| Crystal | Space group | Case | expt. | Theory | Result |
|---|---|---|---|---|---|
| Ti2CrAu | P4/mmm, tetragonal | 197Au Mössbauer spectroscopy | - | DFT (r2SCAN) | quadrupole splitting (Au) -2.46 mm/s; field gradient Vzz (Au) -23.2 ×10²¹ V/m²; field gradient's asymmetry (Au) 0.00 |
| Sc2Co3Ni | P63/mmc, hexagonal | - | - | r2SCAN+SOC | magnetic anisotropy constant 0.44 MJ/m³; magnetic anisotropy energy 0.074 meV per magnetic atom; magnetic anisotropy field 2.2 T; magnetic hardness parameter 1.49; bound on the energy product 49 kJ/m³ |
| La4AuGa | P21/m, monoclinic | - | - | DFT (r2SCAN) | field gradient Vzz (Au) 28.5 ×10²¹ V/m²; field gradient's asymmetry (Au) 0.18; quadrupole coupling size (Au) 377 MHz; highest NQR line (Au) 190 MHz |
| Ca3WO6 | R-3, rhombohedral | Ni_W defect, site 3a at 0 0 0, in the growth that favours it most | - | r2SCAN with HSE06 band edges | formation energy with Fermi level at valence band top (charge +1) 2.61 eV; formation energy with Fermi level at valence band top (charge 0) 3.57 eV; formation energy with Fermi level at valence band top (charge -1) 4.82 eV; formation energy with Fermi level at valence band top (charge -2) 7.00 eV; formation energy with Fermi level at valence band top (charge -3) 11.27 eV; formation energy with Fermi level at valence band top (charge -4) 16.02 eV |
| Ca2RuGa | R3m | - | - | r2SCAN+rVV10 | states at Fermi level 0.60 per eV per atom; unenhanced Sommerfeld coefficient 5.68 mJ/(mol K²) |
| Ca2Au | C2/m, monoclinic | 197Au Mössbauer spectroscopy | - | DFT (r2SCAN) | quadrupole splitting (Au) 1.11 mm/s; field gradient Vzz (Au) 9.96 ×10²¹ V/m²; field gradient's asymmetry (Au) 0.57 |
| Cs3KMn2Cl8 | P-3m1 | - | - | r2SCAN+SOC | orbital moments (spins along c, Mn) 0.004 μB; orbital moments (spins along a, Mn) 0.005 μB |
| Cu2MgSiSeS3 | Cm, monoclinic | - | - | GW (G0W0 from r2SCAN) | calculated least direct gap 2.86 eV; calculated band gap with spin-orbit coupling 2.85 eV; calculated least direct gap with spin-orbit coupling 2.85 eV |
| Ti4CoRh3 | P4/mmm | - | - | r2SCAN+SOC | magnetic anisotropy constant -0.043 MJ/m³; magnetic anisotropy energy -0.031 meV per magnetic atom |
| EuGe2-type BaSi2 | - | mobile holes (h⁺) | - | HSE06+SOC | Seebeck coefficient at 600 K (doping 1e+18 per cm³) -4 μV/K; Seebeck coefficient at 600 K (doping 1e+19 per cm³) -4 μV/K; Seebeck coefficient at 600 K (doping 1e+20 per cm³) -3 μV/K; Seebeck coefficient at 600 K (doping 1e+21 per cm³) 0 μV/K |
| Y6Al3O | Cmc21 | - | - | DFT (r2SCAN) | magnetic moment 0.0 μB per atom |
| Hf6AuSb2 | P-62m, hexagonal | - | - | DFT (r2SCAN) | field gradient Vzz (Au) 5.67 ×10²¹ V/m²; field gradient's asymmetry (Au) 0.00; quadrupole coupling size (Au) 75.0 MHz; highest NQR line (Au) 37.5 MHz |
| Zr4FePt | P4/mcc, tetragonal | - | - | r2SCAN+SOC | magnetic anisotropy constant -0.34 MJ/m³; magnetic anisotropy energy -0.25 meV per magnetic atom |
| Cr4GeC2As | P-6m2, hexagonal | - | - | DFT (r2SCAN) | bulk modulus 136 GPa |
| PbVO2(SeO3)F | Pbca | on the r2SCAN structure | PbVO2(SeO3)F (orthorhombic): band gap = 2.69 eV | G0W0 from r2SCAN, plus r2SCAN's shift by spin-orbit coupling | calculated band gap 4.7 eV |
| ordered TlHg0.5Cd0.5F3 | C2/m, monoclinic | - | - | DFT (r2SCAN) | field gradient Vzz (Hg) 6.86 ×10²¹ V/m²; field gradient's asymmetry (Hg) 0.79; quadrupole coupling size (Hg) 64.2 MHz; highest NQR line (Hg) 35.3 MHz |
| NaCd4P3 | R-3m, rhombohedral | - | - | HSE06+SOC | undoped Seebeck coefficient (a, 300 K) -811 μV/K; undoped Seebeck coefficient (c, 300 K) -865 μV/K |
| MnFe3 | I4/mmm | - | - | r2SCAN+SOC | magnetic anisotropy constant -0.20 MJ/m³; magnetic anisotropy energy -0.016 meV per magnetic atom |
| EuAu3(CN)6·3H2O | P63/mcm | - | - | r2SCAN+rVV10 | field gradient Vzz (Au) -80.2 ×10²¹ V/m²; field gradient's asymmetry (Au) 0.10; quadrupole coupling size (Au) 1061 MHz; highest NQR line (Au) 531 MHz; field gradient Vzz (C) -5.89 ×10²¹ V/m² |
| rock-salt LiI | - | - | zone-centre TO phonon = 141.6 cm⁻¹ (300 K) | r2SCAN+rVV10 | TO phonon at Γ 145 cm⁻¹ |
| NaAlP2O7 | P21/c, monoclinic | mobile holes (h⁺) | - | HSE06+SOC | highest power factor over relaxation time (600 K) 13 ×10¹⁰ W/(m K² s); highest power factor over relaxation time (900 K) 14 ×10¹⁰ W/(m K² s) |
| Ag2HgSnSeS3 | Cm | - | - | r2SCAN+rVV10 | rms displacement at 298 K (Sn, a) 0.122 Å; rms displacement at 298 K (Sn, b) 0.121 Å; rms displacement at 298 K (Sn, c) 0.127 Å; rms displacement at 298 K (Se, a) 0.139 Å; rms displacement at 298 K (Se, b) 0.253 Å; rms displacement at 298 K (Se, c) 0.157 Å |
| Ag2SnF7 | C2/c, monoclinic | - | - | r2SCAN shifted to the HSE06 gap | direct absorption at 589 nm 8.5 per μm |
| La4Cu6MgS10 | P-1 | - | - | DFT (r2SCAN) | electron polaron mass 1.3 m_e; hole polaron mass 1.6 m_e |